Calculations on diamond-cubic Ge (space group Fd-3m) with GGA-PBE yield an arithmetic mean of the Voigt and Reuss shear moduli of 44.59 GPa, a VRH Young's modulus of 107.1 GPa, a stiffness matrix element C11 of 104.3 GPa, a stiffness matrix element C12 of 37.24 GPa, a stiffness matrix element C44 of 53.98 GPa and a Poisson's ratio (Voigt–Reuss–Hill average) of 0.201. As measured, it has a shear modulus of 54.6 GPa, a Young's modulus of 131.6 GPa (isotropic aggregate from single-crystal data), a C11 of 128.5 GPa (single crystal, 298 K, adiabatic), a C12 of 48 GPa (cubic, single crystal, 298 K), a C44 of 68 GPa (diamond, 300 K) and a Poisson's ratio of 0.279.

With PET-MAD-S 1.6 (machine-learned potential), we obtain for RbGaF4 (space group I-4m2, #119) (in the CsGaF4 lattice) an arithmetic mean of the Voigt and Reuss shear moduli of 2.74 GPa, a VRH Young's modulus of 7.41 GPa, a stiffness matrix element C11 of 17.13 GPa, a stiffness matrix element C12 of 13.08 GPa, a stiffness matrix element C13 of 2.84 GPa and a stiffness matrix element C33 of 11.08 GPa.

Calculations on ScAlN2 (space group R-3m) with GGA-PBE yield an arithmetic mean of the Voigt and Reuss shear moduli of 147.8 GPa, a VRH Young's modulus of 362.1 GPa, a stiffness matrix element C11 of 450.4 GPa, a stiffness matrix element C12 of 121.7 GPa and a stiffness matrix element C13 of 84.30 GPa.

Calculations on InP (space group P-6m2) with SevenNet-l3i5 (machine-learned potential) yield an arithmetic mean of the Voigt and Reuss shear moduli of 13.41 GPa, a VRH Young's modulus of 37.11 GPa and an energy relative to the R-3m phase of 331.7 meV/atom. As measured, InP (F-43m) has a shear modulus of 34 GPa. As measured, InP (zincblende, F-43m) has a Young's modulus of 93.8 GPa (isotropic polycrystal average).

With SevenNet-l3i5 (machine-learned potential), we obtain for ordered Hf0.75Zr0.25O2 (space group P-1, #2) an arithmetic mean of the Voigt and Reuss shear moduli of 40.78 GPa, a VRH Young's modulus of 113.3 GPa, a maximum phonon frequency at Γ (simulation cell) of 697.1 1/cm, an energy relative to the Pmm2 ordering of -0.595 meV/atom, a Poisson's ratio (Voigt–Reuss–Hill average) of 0.389 and a longitudinal sound speed in the polycrystalline material of 4.943 km/s.

Calculations on Pb2TaSnO6 (space group P4/mmm) with SevenNet-l3i5 (machine-learned potential) yield an arithmetic mean of the Voigt and Reuss shear moduli of 57.31 GPa, a VRH Young's modulus of 143.6 GPa, a stiffness matrix element C11 of 146.6 GPa, a stiffness matrix element C12 of 58.76 GPa, a stiffness matrix element C13 of 57.92 GPa and a stiffness matrix element C33 of 252.6 GPa.

Calculations on TiAlAs2 (space group P-4m2, #115) with SevenNet-l3i5 (machine-learned potential) yield an arithmetic mean of the Voigt and Reuss shear moduli of 13.02 GPa, a VRH Young's modulus of 36.74 GPa, a stiffness matrix element C11 of 82.91 GPa, a stiffness matrix element C12 of 51.21 GPa, a stiffness matrix element C13 of 66.13 GPa and a stiffness matrix element C33 of 99.71 GPa.

With PET-MAD-S 1.6 (machine-learned potential), we obtain for WMoP3N (space group Cm, #8) an arithmetic mean of the Voigt and Reuss shear moduli of 118.1 GPa, a VRH Young's modulus of 284.6 GPa, a Poisson's ratio (Voigt–Reuss–Hill average) of 0.205, a longitudinal sound speed in the polycrystalline material of 6.327 km/s, a polycrystalline shear wave velocity of 3.854 km/s and an elastic Debye temperature θD of 532.8 K.

Calculations on Ti2PtNiSi2 (space group P21/m, #11) with MACE-MPA-0 (machine-learned potential) yield an arithmetic mean of the Voigt and Reuss shear moduli of 90.73 GPa and a VRH Young's modulus of 232.9 GPa.

Calculations on CoNi7Al8 (space group Pmmm, #47) with EAM (force field) yield an arithmetic mean of the Voigt and Reuss shear moduli of 72.46 GPa, a VRH Young's modulus of 189.2 GPa, a Poisson's ratio (Voigt–Reuss–Hill average) of 0.306, a longitudinal sound speed in the polycrystalline material of 6.449 km/s, a polycrystalline shear wave velocity of 3.411 km/s and an elastic Debye temperature θD of 504.0 K.

Calculations on aluminum(III) oxide (space group Fdd2, #43) with PET-OMAD-S (machine-learned potential) yield an arithmetic mean of the Voigt and Reuss shear moduli of 131.6 GPa and a VRH Young's modulus of 326.4 GPa. In the lab, Al2O3 (R-3c) shows a shear modulus of 158 GPa (ceramic, 298 K, commercial grade AD-999). In the lab, Al2O3 (phase not stated) shows a Young's modulus of 390 GPa (298 K).

With MACE-MPA-0 (machine-learned potential), we obtain for LaY2ScO6 (space group R3) an arithmetic mean of the Voigt and Reuss shear moduli of 60.12 GPa, a VRH Young's modulus of 156.1 GPa, a stiffness matrix element C11 of 242.6 GPa, a stiffness matrix element C12 of 120.7 GPa, a stiffness matrix element C13 of 76.47 GPa and a stiffness matrix element C33 of 164.2 GPa.

With LDA, we obtain for ZrSnSe4 (space group P2/m, #10) an arithmetic mean of the Voigt and Reuss shear moduli of 19.74 GPa and a VRH Young's modulus of 51.86 GPa.

With PET-OMat-S (machine-learned potential), we obtain for TiRhCoAl (space group Pmmm, #47) an arithmetic mean of the Voigt and Reuss shear moduli of 65.03 GPa, a VRH Young's modulus of 173.4 GPa, a Poisson's ratio (Voigt–Reuss–Hill average) of 0.333, a longitudinal sound speed in the polycrystalline material of 5.971 km/s, a polycrystalline shear wave velocity of 2.987 km/s and an elastic Debye temperature θD of 419.2 K.

With PBE+D3(BJ), we obtain for ZnGeN2 (space group R3m) an arithmetic mean of the Voigt and Reuss shear moduli of 74.44 GPa, a VRH Young's modulus of 191.8 GPa, a stiffness matrix element C11 of 265.3 GPa, a stiffness matrix element C12 of 111.1 GPa, a stiffness matrix element C13 of 75.16 GPa and a stiffness matrix element C33 of 303.5 GPa.

Calculations on Hg6S3Se2Te (space group P3m1) with PET-MAD-S 1.6 (machine-learned potential) yield an arithmetic mean of the Voigt and Reuss shear moduli of 13.61 GPa, a VRH Young's modulus of 37.30 GPa, a stiffness matrix element C11 of 65.96 GPa, a stiffness matrix element C12 of 40.50 GPa, a stiffness matrix element C13 of 34.27 GPa and a stiffness matrix element C33 of 81.85 GPa.

Calculations on Ga3As2Sb (space group I-4m2, #119) with LDA yield an arithmetic mean of the Voigt and Reuss shear moduli of 40.22 GPa, a VRH Young's modulus of 100.2 GPa, a stiffness matrix element C11 of 126.2 GPa, a stiffness matrix element C12 of 24.88 GPa, a stiffness matrix element C13 of 46.68 GPa and a stiffness matrix element C33 of 102.6 GPa.

With LDA, we obtain for CdI2-type stannic selenide an arithmetic mean of the Voigt and Reuss shear moduli of 20.09 GPa, a VRH Young's modulus of 51.28 GPa, a stiffness matrix element C11 of 110.4 GPa, a stiffness matrix element C12 of 33.17 GPa and a stiffness matrix element C13 of 22.08 GPa.

Calculations on Fe2PtNi9 (space group P4/mmm) with MACE-MPA-0 (machine-learned potential) yield an arithmetic mean of the Voigt and Reuss shear moduli of 97.27 GPa, a VRH Young's modulus of 253.1 GPa, a stiffness matrix element C11 of 293.0 GPa, a stiffness matrix element C12 of 172.2 GPa, a stiffness matrix element C13 of 168.5 GPa and a stiffness matrix element C33 of 303.5 GPa.

Calculations on Cd3Mg2S4Se (space group R3m, #160) with PET-OMat-S (machine-learned potential) yield an arithmetic mean of the Voigt and Reuss shear moduli of 17.73 GPa, a VRH Young's modulus of 47.74 GPa, a stiffness matrix element C11 of 80.50 GPa, a stiffness matrix element C12 of 40.02 GPa, a stiffness matrix element C13 of 34.51 GPa and a stiffness matrix element C33 of 87.07 GPa.

Calculations on Au2CuInSn4 (space group P2/m, #10) with MACE-MPA-0 (machine-learned potential) yield an arithmetic mean of the Voigt and Reuss shear moduli of 11.17 GPa, a VRH Young's modulus of 31.37 GPa, a Poisson's ratio (Voigt–Reuss–Hill average) of 0.405, a longitudinal sound speed in the polycrystalline material of 2.796 km/s, a polycrystalline shear wave velocity of 1.119 km/s and an elastic Debye temperature θD of 130.2 K.

With MACE-MPA-0 (machine-learned potential), we obtain for HfTa3Si4 (space group Pm, #6) an arithmetic mean of the Voigt and Reuss shear moduli of 96.33 GPa, a VRH Young's modulus of 246.2 GPa, a Poisson's ratio (Voigt–Reuss–Hill average) of 0.278, a longitudinal sound speed in the polycrystalline material of 5.306 km/s, a polycrystalline shear wave velocity of 2.942 km/s and an elastic Debye temperature θD of 390.9 K.

With PET-MAD-S 1.6 (machine-learned potential), we obtain for HfZrTiN3 (space group P3m1, #156) an arithmetic mean of the Voigt and Reuss shear moduli of 140.2 GPa, a VRH Young's modulus of 347.2 GPa, a stiffness matrix element C11 of 390.1 GPa, a stiffness matrix element C12 of 111.1 GPa, a stiffness matrix element C13 of 153.4 GPa and a stiffness matrix element C33 of 371.2 GPa.

With RPBE, we obtain for zinc-blende Sn0.5Ge0.5 an arithmetic mean of the Voigt and Reuss shear moduli of 28.49 GPa, a VRH Young's modulus of 69.76 GPa, a stiffness matrix element C11 of 70.29 GPa, a stiffness matrix element C12 of 28.17 GPa and a stiffness matrix element C44 of 34.87 GPa.